TiHfSi₄ (001) surface in P2/c, #13, 4.2 Å film | GGA-PBEsol (remark: doubtful) | density of states within about 0.2 eV of the Fermi level 0.425 states/eV per atom
Heusler Pd₂LiGe | r²SCAN | density of states within about 0.2 eV of the Fermi level 0.422 states/eV per atom | mean Fermi velocity 7.630 10⁵ m/s
SnZrS₂Se₂ in P2/m, #10, freestanding sheet, 2 layers | GGA-PBEsol (remark: doubtful) | density of states within about 0.2 eV of the Fermi level 0.181 states/eV per atom
Ti₇Hf₂ in Amm2, #38 | LDA | density of states within about 0.2 eV of the Fermi level 0.939 states/eV per atom
Al₂Ni, (001)-oriented film, about 12 Å thick ({001} on the underlying tetragonal axes), with Sn for the outermost Al | r²SCAN (remark: doubtful) | density of states within about 0.2 eV of the Fermi level 0.300 states/eV per atom
Li, (0001)-oriented film, about 10 Å thick, with Ag for the outermost Li | PW91 | density of states within about 0.2 eV of the Fermi level 0.363 states/eV per atom
VTiSi₄ (010) surface in P2₁/m, #11, 7.1 Å film | LDA | density of states within about 0.2 eV of the Fermi level 0.547 states/eV per atom
FeS in Pnma, #62 | WC | density of states within about 0.2 eV of the Fermi level 0.648 states/eV per atom